Calculations on Se substituting for As in InAlPAs (I212121) (1 in 10) with PBEsol yield a theoretical widest band gap in the vicinity of the Fermi level of 1.160 eV and a theoretical E_LUMO − E_HOMO of 0.000 eV. Calculations on a neutral Va_Sb center in orthorhombic In3AlP2Sb2 (Fmm2) (32-site supercell) with HSE06 yield a theoretical widest band gap in the vicinity of the Fermi level of 0.278 eV, a theoretical E_LUMO − E_HOMO of 0.278 eV, a net μ_spin per cell of 1 Bohr magnetons and a maximum spin magnetic moment on a single atom of 0.173 Bohr magnetons.